Simulation summary

B1 SrO, Pb_Sr defect, 1 out of 16 by HSE06 -> theoretical maximum gap around the Fermi energy 3.708 eV, theoretical E_LUMO − E_HOMO 3.708 eV [measured: undoped SrO (Fm-3m): band gap = 5.7 eV]
KBa2O6I in R-3 by SCAN0 -> theoretical maximum gap around the Fermi energy 5.814 eV, theoretical E_LUMO − E_HOMO 5.814 eV
orthorhombic YSO in Cmce, (110) facet, 7.7-Å-thick slab by SCAN+rVV10 (remark: doubtful: it includes the strain energy of another functional's geometry) -> surface energy σ 1.36 J/m²
tetragonal Co8Pt in I4/mmm, O_i^0 defect, simulation box of 27 atoms by PBEsol -> density of electronic states g(E) within roughly 0.4 eV on either side of the Fermi level 1.093 states/eV per atom, spin polarisation of the electronic states near the Fermi level -52.11 %, total magnetic moment per cell 40.91 Bohr magnetons, max. atomic spin moment ms 1.747 Bohr magnetons
ZrIrAs in P-62m, (10-10) surface, 22.7 Å film by PBEsol -> surface energy σ 1.98 J/m²
orthorhombic Sc3RhGaAl2Sn2 in Amm2, (010) facet, 6.0-Å-thick slab by SG4 (remark: doubtful) -> density of electronic states g(E) within roughly 0.2 eV on either side of the Fermi level 0.646 states/eV per atom
rhombohedral ordered Y2AgIn0.5Ga0.5 in R-3m, (11-20) facet, 7.7-Å-thick slab by PBEsol -> density of electronic states g(E) within roughly 0.2 eV on either side of the Fermi level 0.807 states/eV per atom
trigonal Pd7Au2 in P-31m, V_Au^0 defect, 27-atom host supercell, Au-rich regime by vdW-DF3-opt2 (remark: doubtful: it includes the strain energy of another functional's geometry) -> formation energy E_f 1.44 eV
monoclinic ordered Sn0.4375Ge0.125Si0.4375 in P2 by rev-vdW-DF2 -> density of electronic states g(E) within roughly 0.4 eV on either side of the Fermi level 0.069 states/eV per atom
hexagonal GdRu3B2 in P6/mmm, N_B defect, 1 out of 12 by HSE06 -> substitution energy E_sub 1.20 eV
monoclinic LaZnC in C2/m, Au_Zn defect, 1 out of 8 by r2SCAN -> unit cell dimension a 7.775 angstrom, lattice constant b 4.038 angstrom, c lattice constant 8.031 angstrom, average nearest-neighbor distance at the 3-coordinate dopant site 2.551 angstrom, change in average atomic volume -0.030 %
Zn4Ge4TeSe3 in P3m1 by r2SCAN -> density of electronic states g(E) within roughly 0.4 eV on either side of the Fermi level 0.340 states/eV per atom
SrPdIn in P-62m, (10-10) surface, 13.0 Å film by HSE06 -> work function φ 2.54 eV
cubic MnCu2Ga in Fm-3m, (110) facet, 6.2-Å-thick slab by SevenNet-l3i5 (machine-learned potential) -> surface energy σ 1.15 J/m²
monoclinic Sr5N2Se2 in C2/m by HSE06 -> smallest interatomic separation 2.481 angstrom
orthorhombic Lu2Rh5B4 in Fmmm by LDA (remark: doubtful: it includes the strain energy of another functional's geometry) -> formation energy -0.70 eV atom⁻¹